Calculated properties

the La2Si3O9 (001) surface in C2/m, monoclinic (terminated by a half layer of O, with 2 O and Si beneath) was studied in r²SCAN, where its energy of filled surface states above the top of the valence band equals 0.60 eV and its mean in-plane tensile surface stress equals 1.6 N/m.
The (10-14) surface of ScIn(BO3)2 in R-3 (ending in 2 O over ScInB2O2) was studied in r²SCAN, where its energy of filled surface states above the top of the valence band equals 0.53 eV, its energy of the lowest unoccupied surface state below the CBM equals 0.41 eV and its mean in-plane tensile surface stress equals 1.6 N/m.
The (10-1) surface of RbCrO3Cl in P21/c (ending in Cl over half a plane of O and CrO) was studied in r²SCAN, where its energy of filled surface states above the top of the valence band equals 0.16 eV and its mean in-plane tensile surface stress equals 0.2 N/m.
A (001) slab of tetracalcium phosphate (Ca4O(PO4)2) (terminated by a half layer of Ca2O6, with O beneath) was studied in r²SCAN, where its energy of filled surface states above the top of the valence band equals 0.18 eV, its energy of the lowest unoccupied surface state below the CBM equals 0.46 eV and its mean in-plane tensile surface stress equals 0.7 N/m.
Within r²SCAN, the BeP2O6 (100) surface in C2221, orthorhombic (terminated by a half layer of O, with a half layer of P, 2 O, a half layer of O and Be2P beneath) is found to have an energy of filled surface states above the top of the valence band of 1.59 eV, an energy of the lowest unoccupied surface state below the CBM of 2.35 eV and a mean in-plane tensile surface stress of 1.0 N/m.
A (110) slab of moganite (SiO2) in C2/c, monoclinic (Si-terminated, with O beneath) was studied in r²SCAN, where its energy of filled surface states above the top of the valence band equals 2.45 eV, its energy of the lowest unoccupied surface state below the CBM equals 1.04 eV and its mean in-plane tensile surface stress equals -0.5 N/m.
The (001) surface of K2PO3F in Pnma (ending in K over 2 O) was studied in r²SCAN, where its energy of filled surface states above the top of the valence band equals 0.19 eV and its mean in-plane tensile surface stress equals 0.2 N/m.
Within r²SCAN, the beta-Si3N4 (11-20) surface in P63/m, hexagonal (terminated by a half layer of N, with Si beneath) is found to have an energy of filled surface states above the top of the valence band of 0.82 eV, an energy of the lowest unoccupied surface state below the CBM of 1.82 eV and a mean in-plane tensile surface stress of 4.4 N/m.
The (100) surface of Cs2MgCl4 in Pnma (ending in Cs over 2 Cl, Cl, Mg and Cs) was studied in r2SCAN+rVV10, where its energy of filled surface states above the top of the valence band equals 0.72 eV and its mean in-plane tensile surface stress equals 0.0 N/m.
the CuGaAl4Se8 (103) surface in P-42m, tetragonal (terminated by 2 Se, with 2 Al beneath) was studied in r²SCAN, where its energy of filled surface states above the top of the valence band equals 0.33 eV, its energy of the lowest unoccupied surface state below the CBM equals 0.20 eV and its mean in-plane tensile surface stress equals 0.4 N/m.
The (11-2) surface of Lu5Ru2O12 in C2/m (ending in O over RuO4) was studied in r²SCAN, where its energy of filled surface states above the top of the valence band equals 0.20 eV and its mean in-plane tensile surface stress equals 2.1 N/m.
the BaCuTe2O7 (010) surface in Ama2, orthorhombic (terminated by a half layer of O, with O beneath) was studied in r²SCAN, where its energy of filled surface states above the top of the valence band equals 0.20 eV and its mean in-plane tensile surface stress equals 0.2 N/m.
Within r²SCAN, the BaCu(SeO3)2 (100) surface in C2/c, monoclinic (O-terminated, with Se beneath) is found to have an energy of filled surface states above the top of the valence band of 0.14 eV and a mean in-plane tensile surface stress of 0.3 N/m.
the alpha-Ga4GeO8 (010) surface in C2/m, monoclinic (Ga4GeO8-terminated, with Ga4GeO8 beneath) was studied in r²SCAN, where its energy of filled surface states above the top of the valence band equals 0.43 eV, its energy of the lowest unoccupied surface state below the CBM equals 0.14 eV and its mean in-plane tensile surface stress equals 1.0 N/m.
the Ba3SrNb2O9 (10-10) surface in P63/m, hexagonal (terminated by 2 Ba (out of Ba2Nb2), with 2 O, O, O, 2 Nb (out of Ba2Nb2) and 2 O beneath) was studied in r²SCAN, where its energy of filled surface states above the top of the valence band equals 0.31 eV and its mean in-plane tensile surface stress equals 0.6 N/m.
the C18H12Dy2O14 (110) surface in P-1, triclinic (terminated by H (out of HO), with O (out of HO), a half layer of H, H (out of HO), O (out of HO) and 2 C beneath) was studied in r2SCAN+rVV10 (remark: 4f levels left out), where its energy of filled surface states above the top of the valence band equals 0.83 eV and its mean in-plane tensile surface stress equals 0.3 N/m.